Simulation summary

Task: estimate the r2SCAN+rVV10 result for C11H10ClNO2S in P-1, no. 2.
Answer: elastic constant (C45) -2.8 GPa, elastic constant (C46) 0.1 GPa and elastic constant (C56) -0.9 GPa

Q: What does DFT (r2SCAN) give for TiPd9Te2 in P4/mmm, no. 123?
A: The absorption of a small sphere in water (400 to 700 nm) is 13 μm²/μm³ and the absorption of a small sphere in water (700 to 1350 nm) is 4.5 μm²/μm³.

Task: estimate the r2SCAN+rVV10 result for Ba3P2Se8 in P21/c.
Answer: electrons per atom (filled shells, Ba 5p) 6.0, band centre from the valence band top (filled shells, Ba 5p) -12.63 eV, electrons per atom (filled shells, P 3p) 3.0, electrons per atom (filled shells, Se 4p) 4.8 and band centre from the valence band top (filled shells, Se 4p) -2.08 eV

Q: What does DFT (r2SCAN) give for La3MnC3 in Cmcm, no. 63?
A: The Neel temperature is 103 K, the mean field temperature is 195 K, the Curie Weiss temperature is 89 K, the magnon bandwidth is 251 meV, the fastest magnon speed is 53 km/s and the slowest magnon speed is 18 km/s.